Task: estimate the r2SCAN meta-GGA result for Y2Ag [Cmcm].
Answer: colour CIELAB (L*) 77, colour CIELAB (a*) -2, colour CIELAB (b*) 0.00 and colour CIELAB (C*) 2

Q: What does r2SCAN meta-GGA give for monoclinic Sc3FeAg [P2_1/m, no. 11]?
A: The elastic constant (C44) is 39.5 GPa, the elastic constant (C55) is 19.4 GPa, the elastic constant (C66) is 28.7 GPa, the elastic constant (C15) is -6.9 GPa, the elastic constant (C25) is 1.0 GPa and the elastic constant (C35) is 4.3 GPa.

Task: estimate the r2SCAN meta-GGA result for tetragonal BaCuSF [P4/nmm, no. 129].
Answer: electron effective mass 0.50 m_e

Q: What does r2SCAN meta-GGA give for SrPtSbO6 [P312]?
A: The magnetic moment is 0.11 μB/atom.

Q: What does r²SCAN+U give for orthorhombic LiLa4CoO8 [Cmmm, no. 65]?
A: The hole mass (along b) is 3.7 m_e, the hole mass (along a) is 6.4 m_e and the hole mass (along c) is 14 m_e.

Q: What does r2SCAN meta-GGA give for BaNbF6 [R-3m]?
A: The volume is 15.2 Å³/atom.

Task: estimate the r2SCAN meta-GGA result for cubic Y12Rh6Bi [Im-3, no. 204].
Answer: calculated band gap 0.00 eV

Task: estimate the r²SCAN+U result for CeSiBO5 [P31].
Answer: elastic constant (C11) 243 GPa, elastic constant (C12) 91.1 GPa, elastic constant (C13) 116 GPa, elastic constant (C33) 278 GPa, elastic constant (C44) 72.5 GPa and elastic constant (C14) -3.8 GPa

Q: What does r²SCAN+U+rVV10 give for triclinic Tl3MoBr2Cl6 [P-1, no. 2]?
A: The electron effective mass is 1.70 m_e.

Task: estimate the HSE06 hybrid DFT result for triclinic MnTaO3F [P-1, no. 2].
Answer: calculated least direct gap 4.41 eV and calculated band gap with spin-orbit coupling 4.34 eV

Task: estimate the r2SCAN meta-GGA result for tetragonal SrZn2GaAl [I4mm, no. 107].
Answer: plasma frequency 6.03 eV, rms Fermi velocity 9.40 ×10⁵ m/s, resistivity times mean free path 13.0 ×10⁻¹⁶ Ω m², lowest plasma frequency 5.77 eV, highest plasma frequency 6.53 eV and resistivity times mean free path along best axis 11.9 ×10⁻¹⁶ Ω m²

Q: What does r²SCAN+rVV10 shifted to the HSE06 gap give for monoclinic Na3Sr2PaSe6 [C2/m, no. 12]?
A: The refractive index at long wavelengths is 2.24, the electronic permittivity is 5.02, the refractive index at 589 nm is 2.38, the birefringence at long wavelengths is 0.051, the birefringence at 589 nm is 0.060 and the Abbe number is 10.

Task: estimate the r2SCAN meta-GGA result for Sc3Al2Ge4 [C2/m].
Answer: absorption of a small sphere in water (400 to 700 nm) 12 μm²/μm³ and absorption of a small sphere in water (700 to 1350 nm) 4.2 μm²/μm³

Task: estimate the r2SCAN meta-GGA result for tetragonal Y4AgIn [P4/mmm, no. 123].
Answer: bulk modulus 55 GPa

Q: What does r2SCAN meta-GGA give for NbO2 [P21/c]?
A: The shear modulus is 87.2 GPa, the Young's modulus is 232 GPa, the Poisson ratio is 0.33, the density is 5.90 g/cm³, the universal anisotropy index is 0.30 and the bulk over shear modulus is 2.63.
In experiments on NbO2 (I41/a), the density is 5.9 g/cm³ (single crystal, 293 K). In experiments on NbO2 (tetragonal, I41/a), the shear modulus is 97.7 GPa (298 K, Hill average from single-crystal constants, ultrasonic pulse) and the Poisson's ratio is 0.318 (298 K, Hill average from single-crystal constants, ultrasonic pulse).

Task: estimate the HSE06 hybrid DFT result for triclinic C14H12CdN8S2 [P-1, no. 2].
Answer: calculated band gap 3.01 eV

Task: estimate the r2SCAN meta-GGA result for tetragonal Au5Bi4 [I4/mmm, no. 139].
Answer: states at the Fermi level 0.32 per eV per atom

Q: What does r²SCAN+rVV10 give for rhombohedral Rb2ICl [R-3m, no. 166]?
A: The mean Bader charge (Rb) is 0.84 e, the mean Bader charge (I) is -0.81 e and the mean Bader charge (Cl) is -0.86 e.

Q: What does r2SCAN meta-GGA give for TiMn2B2 [I4/mmm]?
A: The largest spin moment within a sphere is 2.05 μB.

Q: What does r²SCAN+U give for monoclinic Ca4VF10 [C2/m, no. 12]?
A: The energy above hull is 50 meV/atom and the density is 3.41 g/cm³.

Q: What does r²SCAN+rVV10 give for orthorhombic Ba2ZnZrSe5 [Cmc2_1, no. 36]?
A: The formation energy is -1.79 eV/atom.

Q: What does r2SCAN meta-GGA give for Mn(BH4)2 [P-4n2]?
A: The distance to the next valence band of its spin is 0.14 eV.

Task: estimate the r2SCAN meta-GGA result for La2Zn4Al3Sn [P-4m2].
Answer: absorption of a small sphere in water (400 to 700 nm) 12 μm²/μm³ and absorption of a small sphere in water (700 to 1350 nm) 4.4 μm²/μm³

Task: estimate the r²SCAN+rVV10 shifted to the HSE06 gap result for monoclinic Na2MoS4 [P2_1/m, no. 11].
Answer: refractive index at long wavelengths 2.50, electronic permittivity 6.26, refractive index at 589 nm 2.95, birefringence at long wavelengths 0.020, birefringence at 589 nm 0.091 and onset of direct absorption at 1 per μm 2.27 eV

Q: What does r2SCAN meta-GGA give for PtHg [P4/mmm]?
A: The interband ε2 (0.5 eV) is 14, the interband ε2 (0.75 eV) is 9.8, the interband ε2 (1 eV) is 8.9, the interband ε2 (1.25 eV) is 13, the interband ε2 (1.5 eV) is 15 and the interband ε2 (2 eV) is 14.

Task: estimate the r²SCAN shifted to the HSE06 gap result for monoclinic MgTe3O8 [C2/c, no. 15].
Answer: refractive index at 589 nm (along b) 2.14, refractive index at 589 nm (at 17° from c) 2.22 and refractive index at 589 nm (at 43° from a) 2.34

Task: estimate the r2SCAN meta-GGA result for Hf3Ni2Cu4 [P-62m].
Answer: permittivity at 633 nm (ε1) -0.30 and permittivity at 633 nm (ε2) 16

Task: estimate the r²SCAN shifted to the HSE06 gap result for MgAl2SnO6 [R3].
Answer: refractive index at 589 nm (across c) 1.83 and refractive index at 589 nm (along c) 1.79

Task: estimate the r2SCAN meta-GGA result for tetragonal Co2Pt3 [I4/mmm, no. 139].
Answer: formation energy -0.14 eV/atom

Task: estimate the r2SCAN meta-GGA result for Y5Ni2Pt [I4/mcm].
Answer: states at Fermi level with spin-orbit coupling 0.96 per eV per atom and cohesive energy with spin-orbit coupling 4.87 eV/atom

Q: What does r2SCAN meta-GGA give for monoclinic Ti8C3N2 [C2/m, no. 12]?
A: The states at the Fermi level per eV per atom of its element (Ti 3d) is 0.66, the states at the Fermi level per eV per atom of its element (C 2p) is 0.038 and the states at the Fermi level per eV per atom of its element (N 2p) is 0.034.

Q: What does r2SCAN meta-GGA give for orthorhombic Ti4CuC2 [Cmcm, no. 63]?
A: The reflectance (450 nm) is 43 %, the reflectance (550 nm) is 42 %, the reflectance (633 nm) is 44 % and the reflectance (650 nm) is 45 %.